Compound; Symmetry; Case; Theory; Result; measured
K4AgAuBi2; C2/m; -0.5% biaxial strain in the (100) plane; PBEsol; mean electron effective mass 0.29 electron masses; -
NaBa3N; No. 194; biaxial ε_∥ = -3%, (10-10) plane; PBEsol; "lattice constant c 6.652 Å; density 3.724 g/cm³; mean distance to the nearest neighbour 2.957 Å; shortest distance from Ba to its first shell of neighbours 2.672 Å; longest distance from Ba to its first shell of neighbours 2.691 Å; strain normal to the (10-10) plane 2.607 %"; unstrained NaBa3N (hexagonal antiperovskite, P63/mmc): a = 8.441, c = 6.982 Å